First-principles data

formula	theory	remark	⟨d(Sn–O)⟩ [Å]	⟨d(Zn–O)⟩ [Å]	mean first-shell coordination number of Sn	mean first-shell coordination number of Zn	mean first-shell coordination number of O
amorphous tin-zinc oxide with a cation ratio of Sn:Zn = 1:1	DFT-r2SCAN	a learned potential made the glass; not checked against measurements	2.081	2.031	5.79	4.35	3.38